r²SCAN+rVV10 run on Rb2AcUSe4 in No. 10 finished: net magnetization = 0.13 T
r²SCAN with spin–orbit coupling run on Fe2Pd3 in Cmcm finished: magnetocrystalline anisotropy constant = 0.82 MJ/m³, MAE = 0.18 meV per magnetic atom, μ₀H_K = 1.7 T, magnetic hardness parameter √(K/(μ₀M_s²)) = 0.82, theoretical limit of the magnetic energy product (BH)_max = 302 kJ/m³
r²SCAN+rVV10 shifted to the HSE06 gap run on C16H18N2 in No. 2 finished: Abbe no. = 3.9
r²SCAN run on Mg6Ir2Pd in No. 164, Mössbauer hyperfine parameters of 193Ir finished: ΔEQ(Ir) = -0.56 mm/s, Vzz at the Ir nucleus = -3.62 ×10²¹ V/m², EFG asymmetry (Ir) = 0.00
r²SCAN run on Ti3TaIr2 in No. 123 finished: Ir NQCC (absolute value) = 374 MHz, position of the highest-frequency peak in the iridium NQR spectrum = 187 MHz
r²SCAN run on Ca4AuSn3 in No. 25, Mössbauer hyperfine parameters of 197Au finished: ΔEQ(Au) = 1.62 mm/s, Vzz at the Au nucleus = 14.9 ×10²¹ V/m², EFG asymmetry (Au) = 0.38
r²SCAN run on LaRhPdAu in No. 47 finished: Au NQCC (absolute value) = 277 MHz, position of the highest-frequency peak in the gold NQR spectrum = 139 MHz
r²SCAN run on La8CoPdPt2 in P2/m finished: Vzz at the Pt nucleus = -30.9 ×10²¹ V/m², EFG asymmetry (Pt) = 0.80
r²SCAN run on LiLa(CO3)2 in No. 15, at a temperature of 300 K finished: κph ∥ a = 3.4 W m-1 K-1, lattice thermal conductivity κl in the c direction = 2.5 W m-1 K-1
revTPSS run on NaSb in P21/c finished: formation energy = -0.38 eV per atom; vs experiment: formation enthalpy -15.8 kcal/mol (monoclinic, 298 K)
r²SCAN run on ZrIr4Zn2Ge in P4/mmm, 193Ir Mössbauer spectrum finished: ΔEQ(Ir) = 1.67 mm/s, Vzz at the Ir nucleus = 10.6 ×10²¹ V/m², EFG asymmetry (Ir) = 0.41
r²SCAN run on Hf6IrSn in R-3 finished: Ir NQCC (absolute value) = 231 MHz, position of the highest-frequency peak in the iridium NQR spectrum = 116 MHz
r²SCAN run on Ca4SnAs in P4/mmm finished: density of states at the Fermi level = 0.26 per eV per atom, γ_band = 3.66 mJ/(mol K²)
r²SCAN run on AgAuGa4 in P4/mmm, 197Au Mössbauer spectrum finished: ΔEQ(Au) = 0.25 mm/s, Vzz at the Au nucleus = 2.35 ×10²¹ V/m², EFG asymmetry (Au) = 0.00
r²SCAN with HSE06 band edges run on orthorhombic CaTiO3 in No. 62, Nb on the Ti site (Nb_{Ti}), under the most favorable growth conditions for the defect (remark: further charges may be stable; By its imaginary polar vibration the perfect crystal would distort at 0 K, and these numbers are for the undistorted form) finished: formation energy ΔEf with the Fermi level at the center of the bandgap = -1.79 eV
r²SCAN run on O-form P2O5, at a temperature of 300 K finished: frequency below which phonons contribute 50% of κL = 98 cm⁻¹, frequency below which phonons contribute 90% of κL = 408 cm⁻¹
G0W0@HSE06 run on Cs2AgSbCl6 double perovskite, after r2SCAN+rVV10 structural relaxation finished: calculated VBM–CBM gap = 3.20 eV
r²SCAN+rVV10 run on CaLaBi in No. 139 finished: Vzz at the Ca nucleus = 0.95 ×10²¹ V/m², EFG asymmetry (Ca) = 0.56, Ca NQCC (absolute value) = 0.939 MHz, position of the highest-frequency peak in the calcium NQR spectrum = 0.195 MHz, Vzz at the La nucleus = 0.68 ×10²¹ V/m², La NQCC (absolute value) = 3.38 MHz
r²SCAN run on VNiPt in Pmmn finished: Vzz at the Pt nucleus = 17.4 ×10²¹ V/m², EFG asymmetry (Pt) = 0.29
r²SCAN run on Y3Mg3CuAuAl in No. 174, Mössbauer hyperfine parameters of 197Au finished: ΔEQ(Au) = 2.37 mm/s, Vzz at the Au nucleus = 22.4 ×10²¹ V/m², EFG asymmetry (Au) = 0.00
r²SCAN+U run on MnTi(SO4)3 in No. 161, at a temperature of 300 K finished: frequency ω at which the normalized cumulative κL of 100 nm grains reaches 90% = 326 cm⁻¹
r²SCAN run on Y2Rh4IrB4 in No. 69 finished: Vzz at the Ir nucleus = 19.1 ×10²¹ V/m², EFG asymmetry (Ir) = 0.59, Ir NQCC (absolute value) = 376 MHz, position of the highest-frequency peak in the iridium NQR spectrum = 199 MHz
DD-RSH-CAM run on chalcopyrite ZnSiSb2, Sb-on-Zn antisite (Sb_{Zn}) (remark: further charges may be stable) finished: (+1/+2) defect level above the top of the valence band = 0.15 eV, (+1/+2) defect level below the bottom of the conduction band = 0.94 eV, (-1/+1) defect level above the top of the valence band = 0.63 eV, (-1/+1) defect level below the bottom of the conduction band = 0.46 eV
r²SCAN+rVV10 run on KAlH4P4O14 in No. 2, at a temperature of 300 K finished: κL ∥ a (within one 100 nm grain) = 2.6 W m-1 K-1, b-axis lattice thermal conductivity of a single 100 nm grain = 1.8 W m-1 K-1, lattice thermal conductivity κL of an individual 100 nm crystallite along the c axis = 2.3 W m-1 K-1